Task: estimate the r2SCAN+U+rVV10 result for PbMn3Br8 in R-3m.
Answer: centroid of the occupied Br 4p PDOS (E_VBM = 0) -2.26 eV

Task: estimate the r²SCAN result for Mg2Pt3Ge in P63/mmc.
Answer: ρλ along the worst axis 25.9 ×10⁻¹⁶ Ω m²

Q: What does r²SCAN give for Sc₂MgCu₂ in P4/mbm?
A: The occupation n_3d per Sc atom is 2.0, the barycentre of the filled part of the Sc 3d band referenced to the Fermi energy is -1.65 eV, the occupation n_3d per Cu atom is 9.7 and the barycentre of the filled part of the Cu 3d band referenced to the Fermi energy is -3.43 eV.

Q: What does r²SCAN give for Mg₅PdCu₄ in P4/mmm?
A: The wavelength of the reflectance dip is 660 nm and the reflectivity at the dip is 75 %.

Q: What does r²SCAN give for Mg₈Pd₂Ga in Cm?
A: The ρλ along the worst axis is 22.6 ×10⁻¹⁶ Ω m².

Task: estimate the r²SCAN result for GdNpO5 in C2/c.
Answer: theoretical electronic band gap 1.33 eV

Task: estimate the r²SCAN result for Zr4NiIr in I422.
Answer: electric field gradient Vzz at Zr -8.80 ×10²¹ V/m², quadrupole asymmetry parameter for zirconium 0.99, absolute value of the nuclear quadrupole coupling constant of zirconium 37.4 MHz, highest NQR transition frequency for Zr 9.93 MHz, electric field gradient Vzz at Ni -1.18 ×10²¹ V/m² and quadrupole asymmetry parameter for nickel 0.00

Task: estimate the r2SCAN+rVV10 shifted to the HSE06 gap result for C₁₂H₁₀CuN₂O₆ in Cc.
Answer: long-wavelength index of refraction 1.82, electronic contribution to the dielectric constant 3.33, optical constant n at 589 nm 1.89, double refraction at long wavelengths 0.332, optical birefringence at 589 nm 0.387 and direct absorption edge (α = 1 μm⁻¹) 3.35 eV

Task: estimate the r2SCAN+rVV10 result for Rb₄Y₃PaS₈ in R3̄m.
Answer: site-resolved magnetic moment (Y) 0.03 Bohr magnetons and site-resolved magnetic moment (Pa) 1.10 Bohr magnetons

Q: What does r²SCAN give for GdY₂Rh₂PdTl₃ in Amm2?
A: The Fermi-level DOS projected onto Gd 5d orbitals (per eV per Gd atom) is 0.65, the Fermi-level DOS projected onto Gd 4f orbitals (per eV per Gd atom) is 0.044, the Fermi-level DOS projected onto Y 4d orbitals (per eV per Y atom) is 0.63, the Fermi-level DOS projected onto Rh 4d orbitals (per eV per Rh atom) is 0.41, the Fermi-level DOS projected onto Pd 4d orbitals (per eV per Pd atom) is 0.20 and the Fermi-level DOS projected onto Tl 6s orbitals (per eV per Tl atom) is 0.029.

Q: What does r²SCAN give for Sc₄RuAl in F4̄3m?
A: The g(EF) is 0.89 per eV per atom.

Q: What does r²SCAN give for SrPd₄B in P6/mmm?
A: The formation enthalpy is -0.55 eV/atom.

Task: estimate the HSE result for Ba₆IrSe₂Br₃ in C2/m.
Answer: max. abs. magnetic moment per Ir atom (within atomic spheres) 0.14 Bohr magnetons

Task: estimate the r²SCAN result for Fe₄B₃ in C2/c.
Answer: V/N 8.7 Å³/atom

Task: estimate the r²SCAN result for Mg₉Ag₁₁Al₄ in Cmmm.
Answer: Drude plasma frequency 5.01 eV, root mean square (RMS) electron velocity on the Fermi surface 8.00 ×10⁵ m/s, λ × ρ0 16.8 ×10⁻¹⁶ Ω m², smallest principal plasma frequency 4.63 eV, largest principal plasma frequency 5.30 eV and ρ0λ along the best axis 14.1 ×10⁻¹⁶ Ω m²

Task: estimate the r²SCAN result for V4W3Mo in Pmmm.
Answer: 44 component of the elastic stiffness tensor in Voigt notation 102 GPa, 55 component of the elastic stiffness tensor in Voigt notation 44.9 GPa and 66 component of the elastic stiffness tensor in Voigt notation 43.7 GPa